Q: What does DFT-HSE06 give for H vacancy in C10H8Cl4O6Pb (C2/c) (site 8f at 0.23 0.42 0.75)?
A: The transition level above valence band (+1/0) is 2.78 eV, the transition level below conduction band (+1/0) is 1.89 eV, the transition level above valence band (0/-1) is 3.47 eV and the transition level below conduction band (0/-1) is 1.20 eV.

Task: estimate the r2SCAN with HSE06 band edges result for an oxygen vacancy defect (Vac(O)) in K3B6O10Br (R3m, rhombohedral) (3a site at x = 0, y = 0, z = 0.66, growth conditions giving the lowest defect formation energy) (remark: further charges may be stable).
Answer: formation energy with Fermi level in mid gap 3.06 eV

Q: What does DFT-HSE06 give for Pd migration by the interstitial mechanism in AlN (P63mc) (wurtzite, charge 0)?
A: The migration barrier (within the (0 0 1) plane) is 1.09 eV.

Task: estimate the r2SCAN+rVV10 with HSE06 band edges result for Br vacancy in Cs3Bi2Br9 (P-3m1) (site 6i at 0.16 0.84 0.66, in the growth that favours it most).
Answer: formation energy with Fermi level in mid gap 0.76 eV

Q: What does DFT-r2SCAN give for a single gallium impurity atom in MnB (manganese monoboride) (Cmcm, orthorhombic) (remark: it replaces Mn)?
A: The heat of solution at saturation is 1.78 eV and the change of volume is 2.6 Å³ per solute atom.

Task: estimate the DFT-r2SCAN result for a (010)-oriented Y3Rh2Si3 surface (Cmcm, orthorhombic) (outermost layer 2 Y, subsurface 2 Si).
Answer: work function 2.98 eV

Q: What does r2SCAN+rVV10 with HSE06 band edges give for N on O's site in CsAgO (I4/mmm)?
A: The zero phonon line (hole capture at charge -1) is 2.30 eV, the relaxation energy (hole capture at charge -1) is 0.34 eV, the mean phonon energy (hole capture at charge -1) is 42 meV, the lower bound on the Huang Rhys factor (hole capture at charge -1) is 8.1, the classical barrier to nonradiative capture (hole capture at charge -1) is 2.84 eV and the emission peak if radiative (hole capture at charge -1) is 1.96 eV.

Q: What does DFT-HSE06 give for the (10-1) facet of Li3NbO4 (lithium orthoniobate) (P2/c, monoclinic) (outermost layer Li3NbO4, subsurface Li3NbO4, from the bulk band edges)?
A: The electron affinity is 2.17 eV.

Task: estimate the DFT-HSE06 result for a tin-for-indium substitution next to a silicon-for-indium substitution (Sn(In)–Si(In)) in bixbyite indium oxide (remark: shallow levels aren't counted).
Answer: only stable charge 2 e

Q: What does DFT-r2SCAN give for the La–V antisite pair in LaV3O9 (P21/m, monoclinic) (charge: 0) (remark: ends as another defect, in which an exchanged atom lies far from the site that it was given)?
A: The energy to exchange two nearby atoms is 3.30 eV.

Task: estimate the DFT-HSE06 result for a lanthanum-for-hafnium substitution next to an aluminum-for-hafnium substitution (La(Hf)–Al(Hf)) in ferroelectric orthorhombic hafnium oxide (remark: the host may rearrange around Al_Hf–La_Hf(+1); the host may rearrange around Al_Hf–La_Hf(0)).
Answer: transition level above valence band (+1/0) 0.41 eV and transition level below conduction band (+1/0) 5.68 eV

Task: estimate the r2SCAN with HSE06 band edges result for a gallium vacancy defect (Vac(Ga)) in orthorhombic perovskite YGaO3 (growth conditions giving the lowest defect formation energy) (remark: further charges may be stable).
Answer: formation energy with Fermi level at valence band top (charge +1) 3.95 eV, formation energy with Fermi level at valence band top (charge -1) 7.14 eV, formation energy with Fermi level at valence band top (charge -2) 8.26 eV and formation energy with Fermi level at valence band top (charge -3) 10.04 eV